Calculated properties

When a Lu-for-Hf substitution in monoclinic hafnium(IV) oxide (charge state -1) is calculated with r²SCAN (remark: such values missed their lab check), the O 1s E_B(defective) − E_B(pristine) in the initial-state picture for an atom 4.5 Å from the defect centre is -0.30 eV.